First-principles data

Calculations on cubic Cu₆LuO₈ (space group Pm-3) with r²SCAN+U yield a crystal density of 6.96 g/cm^3, a decomposition energy ΔEd (compound minus competing phases) of 132 meV/atom and a N(EF) of 0.17 per eV per atom.
With r²SCAN, we obtain for monoclinic Cs₃Sb₃O₈ (space group C2) (spin polarization neglected) a crystal density of 4.99 g/cm^3 and a cohesive energy Ec of 3.81 eV/atom.